Computed values

Compound	Symmetry	Theory	Result
ZrTa4 intermetallic	I4/m	r2SCAN meta-GGA	enthalpy of formation 0.09 eV atom⁻¹
nickel indium germanide (Ni9InGe2)	P4/mmm	r2SCAN meta-GGA	n(Ge 4s) per atom summed over filled states 1.5; centre of gravity of the occupied Ge 4s states with respect to the Fermi energy -9.72 eV; n(Ge 4p) per atom summed over filled states 3.0; centre of gravity of the occupied Ge 4p states with respect to the Fermi energy -4.90 eV
YPtSi2	Immm	r2SCAN meta-GGA	C_abs/V of a small sphere in water (400–700 nm) 12 μm²/μm³; C_abs/V of a small sphere in water (700–1350 nm) 6.3 μm²/μm³
Sc2(TeO3)3	Pnma	HSE06 hybrid DFT	calculated smallest direct band-gap energy Eg,dir 4.57 eV; calculated SOC-corrected band gap 4.50 eV; calculated spin-orbit-corrected direct band-gap energy 4.50 eV
LiPb2InBr6	R3	r²SCAN+rVV10	in-plane (ab) hole effective mass 5.3 m_0; c-axis hole effective mass 2.0 m_0
thallium gold uranium telluride (TlAuUTe3)	P21/m	r²SCAN+rVV10	magnetization M 0.35 μB per atom
zinc manganese indium sulfide (ZnMnIn4S8)	Cm	r²SCAN+rVV10	principal component of the electric field gradient at the zinc site -1.77 ×10²¹ V/m²; asymmetry parameter of the electric field gradient at Zn 0.38; magnitude of e²qQ/h at the Zn site 5.22 MHz; frequency of the uppermost Zn NQR line 1.52 MHz; principal component of the electric field gradient at the manganese site 0.88 ×10²¹ V/m²; asymmetry parameter of the electric field gradient at Mn 0.14
barium rhodium germanide (Ba2Rh2Ge)	C2/c	r2SCAN meta-GGA	principal component of the electric field gradient at the barium site -13.2 ×10²¹ V/m²; asymmetry parameter of the electric field gradient at Ba 0.69; magnitude of e²qQ/h at the Ba site 75.2 MHz; frequency of the uppermost Ba NQR line 40.4 MHz; principal component of the electric field gradient at the rhodium site 6.58 ×10²¹ V/m²; asymmetry parameter of the electric field gradient at Rh 0.90